Computed values

Within DD-r2SCAN, the H-C pair (H_{i}–C_{Si}) in 4H-SiC (most stable configuration of each charge state) (remark: not checked against measurements) is found to have a lowest principal value of the elastic dipole (positive if it expands the crystal) (charge +1, Fermi level at the valence band top) of -15.9 eV, a middle principal value of the elastic dipole (positive if it expands the crystal) (charge +1, Fermi level at the valence band top) of -9.8 eV and a highest principal value of the elastic dipole (positive if it expands the crystal) (charge +1, Fermi level at the valence band top) of 10.1 eV.